Calculated properties

[r2SCAN] tetragonal Pt₆BiSb in I4mm, No. 107 (remark: doubtful: it includes the strain energy of another functional's geometry): formation energy = -0.11 eV/atom